Formula, Symmetry, System, observed, Method, Calculated electronic band gap [eV]
In2Cu4TiZr, "P4/mmm, no. 123", -, -, HSE06, 0.0
BeCd2Te3, P3m1, on the lattice of BeZn2Te3, -, GW (G0W0@HSE06), 2.5
CaSr2BN3, "P4/mmm, no. 123", -, -, r2SCANh, 1.8
Ti2ZrS2Se4, "C2/m, no. 12", -, -, HSE06, 0.4
ZnTe (zinc telluride), "P63mc, no. 186", at p = 1 GPa, ZnTe (F-43m) at ambient pressure: band gap 2.26 eV (bulk), HSE06, 2.3
NbY2KO6, "R3, no. 146", -, -, HSE06, 5.3
SnGeSi4, P3m1, at 2 GPa, -, PBE0, 1.3
Pt3Li2, P-3m1, -, -, HSE06, 0.0
Al2PSb, P3m1, at 1 GPa, -, PBE0, 1.6
CdSr2I6, "P-31m, no. 162", -, -, HSE06+D3, 3.5
Cs2SeI4, I4/mmm, -, -, PBEsol, 1.5
TiCr2, Fd-3m, -3% biaxial strain in the (001) plane, -, HSE06, 0.0
K2Tl3InBr6, C2, -, -, B3PW91, 3.7
Hg3Pb2Te5, "I-4m2, no. 119", constrained to the Cd2Hg3Te5 lattice, -, HSE06, 0.8
Ra2LaSbO6, R-3, +0.75% uniaxial strain along [11-20], -, HSE06, 5.6
BSi2As, I-42d, at 1.5 GPa, -, r2SCAN0, 1.4